First-principles data

crystal; space group; system; method; remark; ΔH_f [eV/atom]; observed
GaAl2P2As; Cm; -; LAK; doubtful: it includes the strain energy of another functional's geometry; -0.6; -
ordered Cd0.5Zn0.5Br2; C2/m; sheet, number of layers: 1; PBE+D3; doubtful: it includes the strain energy of another functional's geometry; -1.0; -
KSn4P3O12; R3c; -; LAK; -; -2.2; -
In2Ga4PAs5; Pm; -; GGA-PBE; -; -0.3; -
La2YLuO6; Cm; -; GGA-PBE; -; -3.5; -
LaNi2P2; I4/mmm; -; PET-OMat-S (machine-learned potential); -; -1.0; -
ordered AlTe0.5Se0.25S0.25; -; sheet; GGA-PBEsol; -; -0.5; -
TaW2Mo2C5; P3m1; -; GGA-PBEsol; -; -0.2; -
α-MoSi2; I4/mmm; -; vdW-DF-cx; doubtful: it includes the strain energy of another functional's geometry; -0.5; formation enthalpy -31.48 kcal/mol (298 K)
H4MgCdO4; C2/m; -; SevenNet-0+D3(BJ) (machine-learned potential); -; -1.5; -
Zr6CN5; C2/m; -; PW91; doubtful: it includes the strain energy of another functional's geometry; -1.9; -
SnGe2Si11C2; Cm; -; GGA-PBE; -; 0.3; -
KNi2In9; P6/mmm; -; GGA-PBE; -; -0.1; -
Mg3Sb2; Pn-3m; -; SCAN; -; -0.3; Mg3Sb2 (hexagonal, P-3m1): formation enthalpy -300 kJ/mol (298 K)
Bi2Te3-type In2Te3; R-3m; -; PET-OMAD-S (machine-learned potential); doubtful: it includes the strain energy of another functional's geometry; -0.3; In2Te3 (ZnS type, F-43m): formation enthalpy -199 kJ/mol (298 K)
Cs2PdPt2S4; C2/m; -; r²SCAN; doubtful: it includes the strain energy of another functional's geometry; -0.9; -
ordered NiGe0.5Si0.5; P21; -; GGA-PBEsol; -; -0.3; -
W2CoNi; Pmmm; -; MACE-MPA-0 (machine-learned potential); -; 0.0; -
ilmenite-type ZnTiO3; R-3; -; GGA-PBE; doubtful: it includes the strain energy of another functional's geometry; -2.4; formation enthalpy -309.1 kcal/mol (298 K)
Ge6Se7S5; P1; -; GGA-PBEsol; -; -0.3; -
ordered InP0.8As0.2; R3m; -; revPBE+D3(BJ); doubtful: it includes the strain energy of another functional's geometry; -0.1; -
SnSSe; Cm; sheet, 1 layer; PET-OMat-S+D3(BJ) (machine-learned potential); -; -0.4; -
ScGe2SbSe5; P3m1; -; r²SCAN; doubtful: it includes the strain energy of another functional's geometry; -0.7; -
PtTe; R-3m; sheet, number of layers: 1; SevenNet-l3i5 (machine-learned potential); doubtful: it includes the strain energy of another functional's geometry; -0.4; -
Ca3AsBr3; Pm-3m; -; LDA; -; -2.0; -
HfNbC2; Pmmn; -; r²SCAN; doubtful: it includes the strain energy of another functional's geometry; -0.9; -
MnCoF4; Cmmm; -; GGA-PBEsol; not the ground state; -1.9; -
Mo3Se2S4; P1; sheet, number of layers: 1; PBE+D3(BJ); -; -0.8; -
monoclinic InGaO3; -; -; GGA-PBE; doubtful: it includes the strain energy of another functional's geometry; -1.6; -
Au4Ag; R-3m; -; MACE-MPA-0 (machine-learned potential); -; 0.0; -
Hf2ZrSe4Te2; C2/m; -; PET-MAD-S 1.6 (machine-learned potential); doubtful: it includes the strain energy of another functional's geometry; -1.4; -
B4 MgSe; -; -; optB88-vdW; doubtful: it includes the strain energy of another functional's geometry; -1.4; MgSe (NaCl type (B1), Fm-3m): formation enthalpy -272 kJ/mol (298 K)